First-principles data

compound & space group & method & volume [Å³ per atom] \\
\hline
CsAlSe$_2$ & C2/c & hybrid DFT (HSE06) & 35.6 \\
Y$_2$VRh$_3$ & R$\bar{3}$m & DFT (PBEsol) & 17.2 \\
Hf3Co2Li3 & P-62m & DFT (PBEsol) & 16.3 \\
Ba3OsRu2Rh3P6 & F222 & HSEsol & 19.2 \\